ZrNb$_{5}$C$_{5}$ (C2/m, No. 12), (101) surface
functional: r2SCAN
surface energy: 1.9 J/m2

KSrRhNbO$_{6}$ (Fddd, No. 70), (102) surface
functional: PBEsol
surface energy: 1.1 J/m2

AcAgOSe (P4/nmm, No. 129), (103) surface
functional: r2SCAN
surface energy: 0.7 J/m2

CsNbN$_{2}$ (Fd$\bar{3}$m, No. 227), (100) surface
functional: r2SCAN
surface energy: 1.4 J/m2

Fe2CoCu (P4/mmm), (102) surface
functional: r2SCAN
surface energy: 2.2 J/m2

MnFeAl (P6$_{3}$/mmc, No. 194), (10$\bar{1}$3) surface
functional: r2SCAN
remark: perhaps lowered by a distortion
surface energy: 1.9 J/m2

ordered Sr$_{1.5}$Ca$_{1.5}$Al$_{2}$TeO$_{9}$ (P321, No. 150), (01$\bar{1}$1) surface
functional: r2SCAN
remark: may be polar
surface energy: 1.4 J/m2

TaMn2Fe6 (Cmc21), (110) surface
functional: r2SCAN
surface energy: 2.3 J/m2

BiNbReO$_{6}$ (R3, No. 146), (02$\bar{2}$1) surface
functional: r2SCAN
surface energy: 0.8 J/m2

NO$_{2}$ (P$\bar{1}$, No. 2), (01$\bar{1}$) surface
functional: r²SCAN+rVV10
surface energy: 0.2 J/m2

Cs$_{3}$BiTe$_{3}$ (P2$_{1}$3, No. 198), (100) surface
functional: r²SCAN+rVV10
surface energy: 0.2 J/m2

Ni$_{6}$PtGa (P4/mmm, No. 123), (001) surface
functional: PBEsol
surface energy: 2.0 J/m2

Nb$_{3}$V$_{2}$Mn$_{7}$ (R3m, No. 160), (0001) surface
functional: r2SCAN
surface energy: 2.2 J/m2

C$_{36}$N$_{2}$S$_{5}$ (C2, No. 5), (20$\bar{1}$) surface
functional: r²SCAN+rVV10
remark: may be polar
surface energy: 0.3 J/m2

V$_{9}$InSn$_{2}$ (Cmcm, No. 63), (111) surface
functional: r2SCAN
surface energy: 1.9 J/m2

(NO$_{2}$)Cu$_{2}$F$_{5}$ (C2/c, No. 15), (11$\bar{1}$) surface
functional: r²SCAN+rVV10
surface energy: 0.4 J/m2